Computed values

ZnPS3 (C2/m), sheet, 1 layer by PBE+D3(BJ) -> electron affinity 3.73 eV
Si2CGe (P3m1), (11-20) surface plane, 6.8 Å slab by DFT-PBE (remark: doubtful: the gap is so narrow that the bands may be crossed or inverted) -> theoretical band gap 0.10 eV